Computed values

r2SCAN gives AlP (F-43m) with Mg on 6.25% of the Al sites (1.5×10²¹ cm⁻³) (periodic array of neutral dopants, at the undoped r2SCAN lattice, no spin-orbit coupling) (remark: the same calculation in HSE06 missed its lab check) an optical (conductivity) effective mass of holes of 0.735 m0 and a bare plasma energy of 1.69 eV.
LAK on r²SCAN geometries predicts that AlSb (space group F-43m) doped with Mg to 1.1×10²¹ cm⁻³ (6.25% substitution of Al) (ordered doping with neutral centers, lattice parameters constrained to undoped r2SCAN+rVV10 values, excluding spin-orbit coupling) (remark: the same calculation in HSE06 missed its lab check) has an optical (conductivity) effective mass of holes of 0.474 m0 and a bare plasma energy of 1.76 eV.
TASK on r²SCAN geometries gives heavily Be-doped Si3Ge (P-4m2) with 2.08% substitution on the Si sublattice (7.5×10²⁰ cm⁻³) (ordered-alloy crystal, periodically repeated neutral dopant, C2v site next to 2 Si and 2 Ge, fixed undoped r2SCAN cell, no spin–orbit coupling) (remark: the same calculation in HSE06 missed its lab check; another form is close in energy, and other methods may prefer it) an optical (conductivity) effective mass of holes of 0.361 m0 and a bare plasma energy of 2.40 eV.
TASK on r²SCAN geometries gives F-43m GaP containing 7.7×10²⁰ cm⁻³ of Mg_Ga defects (3.12% of Ga sites) (neutral dopants arranged periodically, fixed undoped r2SCAN cell, without spin-orbit interaction) (remark: the same calculation in HSE06 missed its lab check) an optical (conductivity) effective mass of holes of 0.463 m0 and a bare plasma energy of 1.52 eV.
HSE06 on r²SCAN geometries gives F-43m GaP containing 7.7×10²⁰ cm⁻³ of Ge_P defects (3.12% of P sites) (neutral dopants arranged periodically, fixed undoped r2SCAN cell, without spin-orbit interaction) (remark: this method missed its lab check) an optical (conductivity) effective mass of holes of 0.452 m0 and a bare plasma energy of 1.53 eV.